{"compound": "a free-standing (100) film of 6 cation layers cut from polar orthorhombic (Pca21) ZrO2", "system": "polar axis c, 1×2 cell, bare, doped with 1 Be for Zr and 1 O vacancy per 51 Å² cell, dopants in the outermost cation layer", "method": "r2SCAN+rVV10", "remark": "this method missed its lab check; the doped film is only metastable with the dopants in the middle; includes a rearrangement of a face with the dopants in the middle", "segregation energy per Be atom from the film center, negative if favored [eV per Be]": -1.986}
{"compound": "free-standing rock-salt (Fm-3m) MgO(100) slab with 7 cation layers", "system": "3×3 cell, bare, 1 Be_Mg per 79 Å² cell, dopants in the outermost cation layer", "method": "r2SCAN on r2SCAN+rVV10 geometries", "remark": "the same calculation in r2SCAN+rVV10 missed its lab check", "segregation energy per Be atom from the film center, negative if favored [eV per Be]": -0.221}
{"compound": "isolated slab with 6 metal-atom layers built from bulk P21/c HfO₂ in the (001) orientation", "system": "1 Be_Hf and 1 V_O in a bare 2×1 cell of 53 Å², dopants in the first subsurface cation layer", "method": "LDA on r2SCAN+rVV10 geometries", "remark": "the same calculation in r2SCAN+rVV10 missed its lab check; the doped film is only metastable with the dopants in the middle", "segregation energy per Be atom from the film center, negative if favored [eV per Be]": -1.180}
{"compound": "a free-standing (101) film of 6 cation layers cut from anatase (I41/amd) TiO2", "system": "2×1 cell, bare, doped with 1 Be for Ti and 1 O vacancy per 39 Å² cell, dopants in the second cation layer", "method": "PBEsol on r2SCAN+rVV10 geometries", "remark": "the same calculation in r2SCAN+rVV10 missed its lab check", "segregation energy per Be atom from the film center, negative if favored [eV per Be]": -0.170}